Computed values

formula; space group; case; functional; remark; result
(101)-oriented alpha-cristobalite SiO2 with a silanol number of 4.9 OH/nm2 (all single silanols); -; "reaction O-Zr(C5H5)(NMe2)2* + H2 → O-ZrH(C5H5)(NMe2)* + HNMe2 (co-reactant's ligand exchange; following O-H* + ZrCp(NMe2)3 → O-Zr(C5H5)(NMe2)2* + HNMe2; the grafted Zr is bonded to one O of the surface), 1.63 nm² supercell"; rev-vdW-DF2//r2SCAN+rVV10; "not checked against measurements; includes a rearrangement after desorption; other bonds change too"; desorption energy E_des of the gaseous product -0.22 eV
gallium arsenide; -; iron dopant on a gallium site (FeGa); HSE06; "unreliable, as a larger cell changes the relaxation energy greatly; this method missed its lab check on levels"; relaxation energy for electron capture in charge state 0 0.10 eV
clean Si(001)-2×1; -; "band of the symmetric Si-Cl stretch of Cl bonded to Si (mixed with the motion of the slab's own bonds; Ge-Si stretch of Si bonded to three Cl and Ge; the lower in wavenumber of 2 such; one mode per cell) at the reacting site after the step SiHCl3(g) → SiCl3* + H* (at the two atoms of one dimer (bare Si and bare Ge)), 2.4 nm² cell"; rev-vdW-DF2; "not checked against measurements; the product may have lower forms; less sure, as it couples to atoms that were held"; absolute IR intensity A per cell (E-field perpendicular to the surface) 0.0 km/mol
an O vacancy near the interface of HfO2 on GaN(0001); -; 1.9 Å into the amorphous HfO2 from interface 2, the N face, (000-1), of GaN against HfO2, at a site bonded to 2 Hf; HSE06; "one site in one model; this method missed its lab check"; isotropic 177Hf hyperfine parameter at the most spin-polarized atom in charge state -1 199.0 MHz
gallium nitride; -; arsenic–beryllium complex (AsN–BeGa), charge +1, Cs symmetry, local vibrational mode: the 4th highest of 7, in a phonon gap; r2SCAN; "its lab check passed, but had no case like this; the structure may be metastable in r2SCAN; the structure changed as it relaxed"; harmonic wavenumber 514 cm-1
amorphous Ga-Zn oxide (Ga:Zn = 1:1); -; "O atom (bonded to 1 Ga and 3 Zn; 2.42 Å from the defect) at interstitial H (charge -1; as H on metal; nearest metals Zn at 1.7 Å, Ga at 1.8 Å, Zn at 2.6 Å, Ga at 2.7 Å and Zn at 2.7 Å)"; r2SCAN; "such values missed their lab check; a learned potential made the glass; usually not the lowest form at this charge"; "¹⁷O QCC (C_Q) -3.60 MHz; asymmetry parameter η of the electric field gradient tensor 0.75"
bare Co(0001); -; gain peak (mostly the symmetric C-H stretch of CH3 bonded to C) in the infrared difference spectrum (after less before, reacting groups only, field normal to the surface, 20 cm-1 line width) of the step EtSH → SEt* + H* (EtSH dissociates at a bond to H), 0.8 nm² cell; r2SCAN+rVV10; "not checked against measurements; the product may have lower forms"; height-matched single-line IR intensity gained per simulation cell 1.3 km/mol
bare (10-10) face of beta-Si3N4; -; "surface Si atom (bonded to 3 N, and to Cl of the adsorbate; 0.3 Å above the adsorbate-free surface's top heavy atom) beside intact adsorbed SiMe3Cl, adsorbed at a surface density of 0.76 × 10¹⁴ per cm²"; r2SCAN+rVV10; at best metastable, as a reacted form is lower; "min. Si-N bond distance 1.66 Å; distance from Si to its farthest bonded N neighbor 1.68 Å; Si–Cl bond length to the adsorbate 2.25 Å"
reaction O2* → 2 O* on Ru(10-15) precovered with 0.6 cymene per nm²; -; 1.69 nm² cell, cymene: p-cymene; optB88-vdW//rev-vdW-DF2; "not checked against measurements; an adsorbed state may be short-lived; it may split as it lands; the search may have missed a lower arrangement of the layer"; ΔrE for separately adsorbed species -3.50 eV
Y2O3 with an amorphous structure; -; reaction Y-O + NH3 → Y-NH2 + H-O of one molecule with one Y-O bond, reaction at one typical 2.44 Å bond, where the attacked Y has 6 O ligands and the departing O binds 4 Y at 100°, 106° and 142° to that bond; rev-vdW-DF2 on r2SCAN+rVV10 geometries; "barely checked against measurements; a learned potential made the glass; other bonds change too; probably about 0.2 eV too low, to judge by coupled cluster on molecules; the search is unsure in glasses with a metal; includes the molecule's move from another atom, where it may react more easily; the attacked bond doesn't fully break"; activation energy relative to the molecule's lowest-energy state next to the bond 1.49 eV
tin in place of an ruthenium atom in amorphous Ru72B28; -; average over sites; PBEsol on r2SCAN geometries; "not checked against measurements; a learned potential made the glass"; substitutional formation energy referenced to bulk Sn and bulk Ru 0.49 eV
wet-etch step in which aqueous HF2⁻ with NH4⁺ cleaves the Ge-Ge bond of Ge(GeH3)3-GeH3 (cluster model of Ge); -; 3 additional explicit water molecules, 1 M preassociated etchant, direct pathway without adduct formation; ωB97M-V/C-PCM//B3LYP-D4; "this method missed its lab check; ωB97M-V's barriers for Ge and SiGe are far above those from measured etch rates"; "Gibbs energy of activation at 25 °C taken as the largest increase from the reactants or any preceding minimum 177.2 kJ/mol; log10 of the per-bond transition state theory rate in s⁻¹ at 25 °C with 1 M preformed etchant complex -18.2"
bare W(110) surface; -; ordered monolayer of the phosphonic acid C11H23O3P (R-PO(OH)2 → RPO3H* + ½ H2, R = undec-10-enyl), packing density 4.72 molecules/nm², 1 per supercell; rev-vdW-DF2; "this kind of calculation missed its lab check; such tilts were far too large"; chain tilt θt away from the perpendicular to the surface 34 degrees
bare Ge(100), with buckled dimers (p(2×2)); -; "surface Ge atom (bonded to 3 Ge, and to C of the adsorbate; 0.4 Å below the adsorbate-free surface's top heavy atom) beside reacted GaEt3 (split into C4H10Ga (on Ge) and C2H5 (on Ge)), coverage 0.78 per nm²"; r2SCAN on r2SCAN+rVV10 geometries; other products may be lower; "ground-state QTAIM charge of Ge 0.40 e; final-state partial charge on Ge from Bader analysis, including the charge of the core hole 0.08 e"
Ge_Si in TiSi(210) (Si/Ti-terminated, site depth 3.4 Å); -; in the b < c < a setting; RPBE on rescaled rev-vdW-DF2 geometries; the same calculation in rev-vdW-DF2 missed its lab check on pure metals; "reaction energy ΔE for host + Ge(s) → Ge-substituted host + Si(s) 0.50 eV; E_seg (vs. equivalent site 5.0 Å deep, negative when this site is preferred) 0.03 eV"
Pca21 HfO2 with S replacing 3.12% of the anions; -; mechanically free, Hf32O62S2 cell, homogeneous polarization reversal along the pathway through the tetragonal polymorph; r2SCAN+rVV10; "not checked against measurements; the tetragonal structure is distorted"; "polarization reversal barrier 106.1 meV per formula unit; total energy change on polarization reversal with the dopant configuration frozen 0.0 meV per formula unit; Ps = ΔP/2 along the c axis 59.4 μC/cm²"
Ta3N5; Cmcm; Ag on Ta's site, on the 8f site with 6 N neighbours at a mean 2.09 Å; DD-RSH-CAM; a further charge may be stable; minimum stable charge state -4 e
aqueous [Ge(C6H4NO2)(OH)5]²⁻; -; "octahedral, singlet, ligand bound by 1 carboxyl O; ligand, in any protonation state: picolinate"; ωB97M-V/SMD//B3LYP-D4 with 12 explicit outer waters; -; summed IAO partial charge of the outer waters -0.74 e
adsorbate-free CoO(100); -; reaction Co(CF3COO)* + CF3COOH(g) → Co(CF3COO)2* + H* (on O) at a top Co atom (originally bonded to 5 O), 1.42 nm² surface cell; rev-vdW-DF2//r2SCAN+rVV10; "not checked against measurements; includes a rearrangement of the surface; its electronic state is in doubt"; ΔE_rxn for the ligand-uptake step -1.96 eV
α-AlF3(01-12) with one extra AlF3 formula unit; -; reaction Al(acnac)* + F* + Hacnac(g) → Al(acnac)2* + HF(g) (acnac = 4-iminopent-2-en-2-olate) at the added Al atom (originally bonded to 5 F), 1.92 nm² surface cell; ωB97M-V//r2SCAN+rVV10; "not checked against measurements; a state may be metastable"; ΔE_rxn for the ligand-uptake step -0.61 eV
zinc oxide; -; silver–aluminum complex (AgZn–AlZn), charge +1, spin 1/2, about C1 symmetry, nucleus: Zn with 4 O at 1.95 to 2.03 Å, 3.35 Å from the atom with the most spin; PBEsol on HSE06 geometries; -; "zinc-67 nuclear quadrupole coupling constant (NQCC) 7.34 MHz; net unpaired spin inside the atomic Voronoi polyhedron 0.010 electrons"
pre-reaction complex of the gas-phase protolysis Ga(CH3)2F + HF → Ga(CH3)F2 + CH4; -; calculated as a singlet; r2SCAN-D4//ωB97X-D3(BJ); not checked against measurements; ΔH(298 K) relative to separated reactants -55.7 kJ/mol
interstitial H near the HfO2/GaAs(110) interface; -; 1.7 Å into the amorphous HfO2 from interface 2, the lower (110) face of GaAs against HfO2, bonded to 1 O at charge +1, bonded to 1 Ga + 1 Hf at charge -1; HSE06; "one site in one model; the H stays a proton, with its electrons on the stack's own atoms"; "net spin polarization N↑ − N↓ in charge state 0 1 Bohr magnetons; d_min of the H atom (bond to O, q = 0) 0.994 Å; atomic charge of H in the intrinsic atomic orbital basis, charge state 0 0.38 e; maximum on-site spin moment from Hirshfeld partitioning, on Ga, charge state 0 0.34 Bohr magnetons"
gaseous ReO2; -; name: rhenium dioxide; binary-encounter-Bethe (BEB) theory on G0W0 levels//ωB97X-D3(BJ); not checked against measurements; "total electron impact ionisation cross-section at 10 eV 0.0127 Å²; total electron impact ionisation cross-section at 12 eV 0.243 Å²; total electron impact ionisation cross-section at 15 eV 1.07 Å²; total electron impact ionisation cross-section at 20 eV 2.91 Å²; total electron impact ionisation cross-section at 30 eV 5.32 Å²; total electron impact ionisation cross-section at 50 eV 7.42 Å²"